First-principles data

Crystal & Space group & Functional & Cell volume per atom [Å^3/atom] \\
\hline
PZT 50/50 (Pb$_{2}$ZrTiO$_{6}$) & R3m & GGA-PBEsol & 13.3 \\